an isolated pair of neutral Xe and La atoms, lowest electronic state found by scalar-relativistic r2SCAN → energy difference ΔE between the second-lowest and lowest electronic configurations found at a separation of 1 Å 0.73 eV, energy difference ΔE between the second-lowest and lowest electronic configurations found at a separation of 1.1 Å 0.54 eV, energy difference ΔE between the second-lowest and lowest electronic configurations found at a separation of 1.2 Å 0.19 eV, energy difference ΔE between the second-lowest and lowest electronic configurations found at a separation of 1.3 Å 0.05 eV, energy difference ΔE between the second-lowest and lowest electronic configurations found at a separation of 1.4 Å 0.17 eV, energy difference ΔE between the second-lowest and lowest electronic configurations found at a separation of 1.5 Å 0.30 eV
an isolated pair of neutral Zn and Ir atoms, lowest electronic state found by scalar-relativistic r2SCAN → energy difference ΔE between the second-lowest and lowest electronic configurations found at a separation of 2 Å 0.01 eV, energy difference ΔE between the second-lowest and lowest electronic configurations found at a separation of 2.2 Å 0.30 eV
an isolated pair of neutral Sc and Rb atoms, lowest electronic state found by scalar-relativistic r2SCAN → energy difference ΔE between the second-lowest and lowest electronic configurations found at a separation of 1.6 Å 0.01 eV, energy difference ΔE between the second-lowest and lowest electronic configurations found at a separation of 1.8 Å 0.17 eV, energy difference ΔE between the second-lowest and lowest electronic configurations found at a separation of 2 Å 0.31 eV, energy difference ΔE between the second-lowest and lowest electronic configurations found at a separation of 2.2 Å 0.41 eV, energy difference ΔE between the second-lowest and lowest electronic configurations found at a separation of 2.4 Å 0.42 eV, energy difference ΔE between the second-lowest and lowest electronic configurations found at a separation of 2.6 Å 0.38 eV
Rh–Pt pair (neutral atoms, isolated), best candidate found for the electronic ground state by scalar-relativistic r2SCAN → energy difference ΔE between the second-lowest and lowest electronic configurations found at a separation of 2 Å 0.48 eV, energy difference ΔE between the second-lowest and lowest electronic configurations found at a separation of 2.2 Å 0.21 eV
O–Fe pair (neutral atoms, isolated), best candidate found for the electronic ground state by scalar-relativistic r2SCAN → energy difference ΔE between the second-lowest and lowest electronic configurations found at a separation of 1 Å 0.16 eV, energy difference ΔE between the second-lowest and lowest electronic configurations found at a separation of 1.1 Å 0.22 eV, energy difference ΔE between the second-lowest and lowest electronic configurations found at a separation of 1.2 Å 0.83 eV, energy difference ΔE between the second-lowest and lowest electronic configurations found at a separation of 1.4 Å 0.97 eV
Br–Nb pair (neutral atoms, isolated), best candidate found for the electronic ground state by scalar-relativistic r2SCAN → energy difference ΔE between the second-lowest and lowest electronic configurations found at a separation of 1 Å 0.21 eV, energy difference ΔE between the second-lowest and lowest electronic configurations found at a separation of 1.1 Å 0.45 eV, energy difference ΔE between the second-lowest and lowest electronic configurations found at a separation of 1.2 Å 0.17 eV, energy difference ΔE between the second-lowest and lowest electronic configurations found at a separation of 1.3 Å 0.36 eV, energy difference ΔE between the second-lowest and lowest electronic configurations found at a separation of 1.4 Å 0.54 eV, energy difference ΔE between the second-lowest and lowest electronic configurations found at a separation of 1.5 Å 0.43 eV
Co–Sr pair (neutral atoms, isolated), best candidate found for the electronic ground state by scalar-relativistic r2SCAN → energy difference ΔE between the second-lowest and lowest electronic configurations found at a separation of 0.35 Å 0.19 eV, energy difference ΔE between the second-lowest and lowest electronic configurations found at a separation of 0.45 Å 0.96 eV, energy difference ΔE between the second-lowest and lowest electronic configurations found at a separation of 0.5 Å 0.18 eV, energy difference ΔE between the second-lowest and lowest electronic configurations found at a separation of 0.6 Å 0.04 eV, energy difference ΔE between the second-lowest and lowest electronic configurations found at a separation of 1.8 Å 0.05 eV, energy difference ΔE between the second-lowest and lowest electronic configurations found at a separation of 2 Å 0.81 eV
an isolated pair of neutral Cl and Ir atoms, lowest electronic state found by scalar-relativistic r2SCAN → energy difference ΔE between the second-lowest and lowest electronic configurations found at a separation of 0.9 Å 0.53 eV, energy difference ΔE between the second-lowest and lowest electronic configurations found at a separation of 1 Å 0.32 eV, energy difference ΔE between the second-lowest and lowest electronic configurations found at a separation of 1.8 Å 0.34 eV, energy difference ΔE between the second-lowest and lowest electronic configurations found at a separation of 2 Å 0.07 eV
an isolated pair of neutral Y and Au atoms, lowest electronic state found by scalar-relativistic r2SCAN → energy difference ΔE between the second-lowest and lowest electronic configurations found at a separation of 1.8 Å 0.07 eV, energy difference ΔE between the second-lowest and lowest electronic configurations found at a separation of 2 Å 0.25 eV, energy difference ΔE between the second-lowest and lowest electronic configurations found at a separation of 2.2 Å 0.26 eV
free pair of neutral thallium atoms, best candidate found for the electronic ground state by scalar-relativistic r2SCAN → energy difference ΔE between the second-lowest and lowest electronic configurations found at a separation of 2.2 Å 0.80 eV, energy difference ΔE between the second-lowest and lowest electronic configurations found at a separation of 2.4 Å 0.56 eV, energy difference ΔE between the second-lowest and lowest electronic configurations found at a separation of 2.6 Å 0.21 eV
V–Cs pair (neutral atoms, isolated), best candidate found for the electronic ground state by scalar-relativistic r2SCAN → energy difference ΔE between the second-lowest and lowest electronic configurations found at a separation of 1.4 Å 0.98 eV, energy difference ΔE between the second-lowest and lowest electronic configurations found at a separation of 1.6 Å 0.95 eV, energy difference ΔE between the second-lowest and lowest electronic configurations found at a separation of 1.8 Å 0.33 eV, energy difference ΔE between the second-lowest and lowest electronic configurations found at a separation of 2 Å 0.10 eV, energy difference ΔE between the second-lowest and lowest electronic configurations found at a separation of 2.2 Å 0.37 eV, energy difference ΔE between the second-lowest and lowest electronic configurations found at a separation of 2.4 Å 0.44 eV
Si–Co pair (neutral atoms, isolated), best candidate found for the electronic ground state by scalar-relativistic r2SCAN → energy difference ΔE between the second-lowest and lowest electronic configurations found at a separation of 0.45 Å 0.15 eV, energy difference ΔE between the second-lowest and lowest electronic configurations found at a separation of 0.6 Å 0.19 eV, energy difference ΔE between the second-lowest and lowest electronic configurations found at a separation of 0.9 Å 0.33 eV, energy difference ΔE between the second-lowest and lowest electronic configurations found at a separation of 1 Å 0.36 eV, energy difference ΔE between the second-lowest and lowest electronic configurations found at a separation of 1.1 Å 0.14 eV, energy difference ΔE between the second-lowest and lowest electronic configurations found at a separation of 1.2 Å 0.64 eV
an isolated pair of neutral Co and Zn atoms, lowest electronic state found by scalar-relativistic r2SCAN → energy difference ΔE between the second-lowest and lowest electronic configurations found at a separation of 1.3 Å 0.32 eV, energy difference ΔE between the second-lowest and lowest electronic configurations found at a separation of 1.4 Å 0.06 eV, energy difference ΔE between the second-lowest and lowest electronic configurations found at a separation of 1.5 Å 0.59 eV, energy difference ΔE between the second-lowest and lowest electronic configurations found at a separation of 1.6 Å 0.48 eV, energy difference ΔE between the second-lowest and lowest electronic configurations found at a separation of 1.8 Å 0.32 eV, energy difference ΔE between the second-lowest and lowest electronic configurations found at a separation of 2 Å 0.22 eV
F–La pair (neutral atoms, isolated), best candidate found for the electronic ground state by scalar-relativistic r2SCAN → energy difference ΔE between the second-lowest and lowest electronic configurations found at a separation of 0.4 Å 0.06 eV, energy difference ΔE between the second-lowest and lowest electronic configurations found at a separation of 0.45 Å 0.04 eV, energy difference ΔE between the second-lowest and lowest electronic configurations found at a separation of 0.5 Å 0.71 eV, energy difference ΔE between the second-lowest and lowest electronic configurations found at a separation of 0.6 Å 0.16 eV, energy difference ΔE between the second-lowest and lowest electronic configurations found at a separation of 0.7 Å 0.02 eV, energy difference ΔE between the second-lowest and lowest electronic configurations found at a separation of 0.8 Å 0.17 eV
K–Pb pair (neutral atoms, isolated), best candidate found for the electronic ground state by scalar-relativistic r2SCAN → energy difference ΔE between the second-lowest and lowest electronic configurations found at a separation of 0.9 Å 0.38 eV, energy difference ΔE between the second-lowest and lowest electronic configurations found at a separation of 1.4 Å 1 eV, energy difference ΔE between the second-lowest and lowest electronic configurations found at a separation of 1.5 Å 0.87 eV, energy difference ΔE between the second-lowest and lowest electronic configurations found at a separation of 1.6 Å 0.77 eV, energy difference ΔE between the second-lowest and lowest electronic configurations found at a separation of 1.8 Å 0.59 eV, energy difference ΔE between the second-lowest and lowest electronic configurations found at a separation of 2 Å 0.28 eV
Ag–Re pair (neutral atoms, isolated), best candidate found for the electronic ground state by scalar-relativistic r2SCAN → energy difference ΔE between the second-lowest and lowest electronic configurations found at a separation of 1.6 Å 0.84 eV, energy difference ΔE between the second-lowest and lowest electronic configurations found at a separation of 1.8 Å 0.09 eV, energy difference ΔE between the second-lowest and lowest electronic configurations found at a separation of 2 Å 0.33 eV, energy difference ΔE between the second-lowest and lowest electronic configurations found at a separation of 2.2 Å 0.37 eV, energy difference ΔE between the second-lowest and lowest electronic configurations found at a separation of 2.4 Å 0.35 eV